Formula & Space group & Theory & Remark & Result \\
\hline
tetragonal NiCoGa₂ & P4/mmm & r2SCAN & - & calculated Eg 0.00 eV \\
monoclinic In₂S₂BrI & Cm & LDA+SOC & doubtful: it includes the strain energy of another functional's geometry & formation energy from the elements -0.76 eV/atom \\